First-principles data

Tl2AlF5 (thallium aluminum fluoride) (space group No. 123) by r²SCAN+rVV10 → heat of formation -2.94 eV/atom